{"formula": "C12H34Gd2N2O26P4", "sg": "P-1", "xc": "r2SCAN+rVV10", "net magnetic moment μ [Bohr magnetons per atom]": 0.1}
{"formula": "GaHfIrNi", "sg": "F-43m", "xc": "r2SCAN", "net magnetic moment μ [Bohr magnetons per atom]": 0.0}
{"formula": "Mg15Mn", "sg": "P-6m2", "xc": "r2SCAN", "net magnetic moment μ [Bohr magnetons per atom]": 0.3}
{"formula": "Br6Cs2KPu", "sg": "Fm-3m", "xc": "r2SCAN+U", "net magnetic moment μ [Bohr magnetons per atom]": 0.5}